Task: estimate the r²SCAN+SOC result for electron carriers in CaIn₂S₄ [Cccm, No. 66].
Answer: maximum power factor per unit relaxation time (PF/τ) at 300 K 16 ×10¹⁰ W/(m K² s), maximum power factor per unit relaxation time (PF/τ) at 600 K 32 ×10¹⁰ W/(m K² s) and maximum power factor per unit relaxation time (PF/τ) at 900 K 42 ×10¹⁰ W/(m K² s)

Q: What does r²SCAN+SOC give for electron carriers in LiTaO₃ [Pnma, No. 62]?
A: The maximum power factor per unit relaxation time (PF/τ) at 300 K is 4.5 ×10¹⁰ W/(m K² s), the maximum power factor per unit relaxation time (PF/τ) at 600 K is 12 ×10¹⁰ W/(m K² s) and the maximum power factor per unit relaxation time (PF/τ) at 900 K is 21 ×10¹⁰ W/(m K² s).

Task: estimate the HSE06+SOC result for holes in α-MgCl2 [R-3m].
Answer: maximum power factor per unit relaxation time (PF/τ) at 300 K 10 ×10¹⁰ W/(m K² s), maximum power factor per unit relaxation time (PF/τ) at 600 K 27 ×10¹⁰ W/(m K² s) and maximum power factor per unit relaxation time (PF/τ) at 900 K 48 ×10¹⁰ W/(m K² s)

Q: What does HSE06+SOC give for holes in AgCdAlTe3 [Cm]?
A: The maximum power factor per unit relaxation time (PF/τ) at 300 K is 8.6 ×10¹⁰ W/(m K² s), the maximum power factor per unit relaxation time (PF/τ) at 600 K is 19 ×10¹⁰ W/(m K² s) and the maximum power factor per unit relaxation time (PF/τ) at 900 K is 29 ×10¹⁰ W/(m K² s).